Computed values

Pd<sub>2</sub>Sc<sub>2</sub>O<sub>7</sub> [Fd-3m, No. 227] by DFT-r2SCAN -> formation energy relative to the convex hull 0.0 meV/atom, E<sub>coh</sub> per atom 5.34 eV atom⁻¹, D<sub>calc</sub> 5.84 g/cm³
mercurous tungstate [C2/c, No. 15] by r2SCAN+rVV10 -> centroid of the Hg-projected phonon DOS 83 cm^-1, centroid of the W-projected phonon DOS 194 cm^-1, centroid of the O-projected phonon DOS 446 cm^-1
Cs2GeF6 [Fm-3m], electrons by HSE06 + SOC -> thermopower S with 1e+18 carriers/cm³ at 600 K -509 μV/K, thermopower S with 1e+19 carriers/cm³ at 600 K -313 μV/K, thermopower S with 1e+20 carriers/cm³ at 600 K -136 μV/K
Ca<sub>4</sub>Ru<sub>6</sub>O<sub>19</sub> [I23, No. 197] by r2SCAN and HSE06 -> strongest IR peak position 498 cm^-1, IR intensity of the most intense mode 14009 km/mol, total integrated IR intensity 43199 km/mol, highest LO frequency of the IR-active modes 708 cm^-1
Ba(N<sub>3</sub>)Cl [P2<sub>1</sub>/m, No. 11], p-type carriers by r2SCAN + SOC (remark: The holes are so heavy that they may hop rather than move in bands, which the calculation assumes) -> thermopower S with 1e+18 carriers/cm³ at 600 K 838 μV/K, thermopower S with 1e+19 carriers/cm³ at 600 K 639 μV/K, thermopower S with 1e+20 carriers/cm³ at 600 K 441 μV/K, thermopower S with 1e+21 carriers/cm³ at 600 K 241 μV/K
CaLaO<sub>2</sub>(O<sub>2</sub>) [Cm, No. 8] by DFT-r2SCAN -> averaged Ca self-IFC 108 N/m, averaged La self-IFC 210 N/m, averaged O self-IFC 173 N/m
MoSBr [F-43m, No. 216], for T = 300 K by DFT-r2SCAN -> median free path ℓ of the phonons that carry heat 54 nm, median group speed of heat-conducting phonon modes 2.4 km s⁻¹, κ-weighted median phonon relaxation time 20 ps
ZnGa2S4 [P-42m] by DFT-r2SCAN (remark: signs depend on the cell's orientation) -> second-harmonic generation coefficient d14 13.2 pm/V